We ran r2SCAN on In3GaSbAs3 [Amm2] ((100) in-plane biaxial strain of +3.6%) and found that its longest distance from In to its first shell of neighbours is 2.876 Å and its strain normal to the (100) plane is -1.942 %.
We ran r2SCAN on CdInGaSe2Te2 [C2] (+1.2% uniaxial deformation along [001]) and found that its longest distance from In to its first shell of neighbours is 2.802 Å and its mean transverse strain is -0.401 %.
When In2TeSe [Cm] (+1% uniaxial deformation along [010]) is calculated with HSE06+D3, the longest distance from In to its first shell of neighbours is 2.863 Å and the mean transverse strain is -0.691 %.
We ran r2SCAN on In2Ga2AsP2Sb [P2] ((100) in-plane biaxial strain of -1%) and found that its longest distance from In to its first shell of neighbours is 2.722 Å and its strain normal to the (100) plane is 0.970 %.